Al2Ga3N4P in Cm, monoclinic
functional: HSE06
calculated largest gap near E_F: 1.256 eV
calculated HOMO-LUMO gap: 1.256 eV

Sc8C3Se3O in R-3m, rhombohedral, neutral nitrogen in an interstitial position, cell size N_atoms = 30
functional: LDA
density of states within about 0.4 eV of the Fermi energy: 0.308 states/eV per atom

CrHfP in P-62m, hexagonal, (10-10) surface plane, 11.4 Å thick film
functional: PBEsol
surface energy per unit area: 2.6 J/m²

CoTeI in C2/m, monoclinic, free-standing 2D crystal, number of layers: 3
functional: LDA
ionization energy: 4.7 eV